Computed values

compound & space group & case & functional & result \\
\hline
Sn2SiS2Se4 & P3m1 & - & HSE06+D3(BJ) & volume 22.1 Å³/atom \\
Ba2ScAsS5O & I4mm & - & GGA-PBEsol & density of states within about 0.4 eV of the Fermi level 0.470 states/eV per atom; highest zone-centre vibration of the computed cell 570.7 cm⁻¹ \\
Ba3Ca3BiSb2H3 & R32 & - & SevenNet-0 (machine-learned potential) & bulk modulus 26 GPa \\
TaMoAs2 & Imm2 & +2% biaxial strain in the (100) plane & GGA-PBEsol & electron-phonon coupling constant λ 0.312; electrons' mean free path at 300 K 7.040 nm \\
AlInSbBi & Pmm2 & -1.6% biaxial strain in the (010) plane & r²SCAN & lowest optical phonon at the zone centre (negative if imaginary) 37.94 cm⁻¹ \\
TiNi5 & Cmmm & uniaxial strain ε = -2% along [001] & r2SCAN+rVV10 & volume 10.9 Å³/atom \\
fcc Ir & Fm-3m & - & HSEsol & density of states within about 0.2 eV of the Fermi level 0.707 states/eV per atom; mean Fermi velocity 9.769 10⁵ m/s \\
ScIn6GaN8 & P3m1 & - & PET-OMAD-S (machine-learned potential) & energy of formation -0.28 eV/atom \\